- ordered Hg$_{0.5}$Zn$_{0.5}$SnO$_3$ [R3], (0001) biaxial strain, ε = +1.2%: TASK theoretical E$_{gap}$ 1.8 eV
- LuAlN2 [P4/mmm]: GW (G0W0 from PBE) (remark: doubtful) theoretical E$_{gap}$ 0.0 eV
- TiSrO$_3$ [Amm2]: DFT-HSE06 theoretical E$_{gap}$ 3.5 eV; vs experimental value: TiSrO3 (cubic perovskite, Pm-3m): band gap = 3.2 eV
- ordered In$_{0.5}$Ga$_{0.5}$S, free-standing 2D crystal: GLLB-SC theoretical E$_{gap}$ 3.3 eV
- CoCu3Al4 [P3m1]: PW91 theoretical E$_{gap}$ 0.0 eV
- Sb$_2$S$_3$ [R$\bar{3}$m], +2.4% biaxial (0001) strain at constant perpendicular cell length: DFT-PBE theoretical E$_{gap}$ 0.2 eV; vs experimental value: unstrained Sb2S3 (orthorhombic): band gap = 1.7 eV (0 K, approximate)
- ordered Sn$_{0.5}$Ge$_{0.5}$Se [Cmc2$_1$], +2.4% biaxial (100) strain at constant perpendicular cell length: rev-vdW-DF2 theoretical E$_{gap}$ 0.4 eV
- Hf$_2$GeO$_6$ [Immm]: PBE0 theoretical E$_{gap}$ 3.0 eV
- cubic ZnRbF$_3$: GW (G0W0 from PBEsol) theoretical E$_{gap}$ 7.4 eV
- NaAg2PS4 [I-42m]: RPBE theoretical E$_{gap}$ 2.1 eV
- Hf$_2$CaPbO$_6$ [I$\bar{4}$2m]: HSE06@PBE theoretical E$_{gap}$ 4.7 eV
- Fe6AlAsN2 [I-42m]: DFT-HSE06 theoretical E$_{gap}$ 0.0 eV